When Sc2Ta3Ge4 (P21/c) is calculated with r2SCAN+rVV10, the net magnetic moment μ is 0.00 μB/atom.